Formula  Symmetry  Method  Result
Hg3(BO3)2  R-3c  GGA-PBEsol  density 7.73 g/cm³
GaAl4N5  P3m1  r²SCAN  energy of formation -1.42 eV/atom